{"formula": "As on Al's site near the interface of Al2O3 on cation-terminated In0.5Ga0.5As(001)", "case": "2.1 Å into the amorphous Al2O3 from interface 1, the upper cation-terminated (001) face of In0.5Ga0.5As against Al2O3, at a site bonded to 6 O", "xc": "HSE06", "remark": "one site in one model; one charge is only metastable; includes a wider rearrangement of the stack; not converged with the cell's size; this method missed its lab check", "E_t − E_v (+2/0), In0.5Ga0.5As [eV]": -0.12, "(+2/0) charge transition level below the CBM of In0.5Ga0.5As [eV]": 0.64, "+2/0 CTL referenced to the VBM of amorphous Al2O3 [eV]": 2.15, "trap depth below the conduction band of amorphous Al2O3, +2/0 transition [eV]": 3.29, "E_t − E_v (+1/0), In0.5Ga0.5As [eV]": -0.95, "(+1/0) charge transition level below the CBM of In0.5Ga0.5As [eV]": 1.47}